First-principles data

- VReS2Se2, sheet, on the lattice of MoReS2Se2: rSCAN (remark: doubtful) electron affinity (EA) 4.81 eV
- Mo3SSe5, 2D slab: DFT (PBE) (remark: doubtful) electron affinity (EA) 4.65 eV